Calculated properties

Crystal	Symmetry	Case	Theory	Median optical transition energy E_med [eV]
SrSn2S3	I4/mmm, #139	on the lattice of CaSn2S3	HSE06	2.507